[SevenNet-l3i5+D3(BJ) (machine-learned potential)] monoclinic Mg1 O4 Sn3 (#8), -1.2% axial strain in the [001] direction (remark: doubtful: it relaxed to a cell whose proportions differ from the given one's by over 8%): energy relative to the unstrained cell = 0.256 meV/atom, uniaxial stress, positive in tension = -0.442 GPa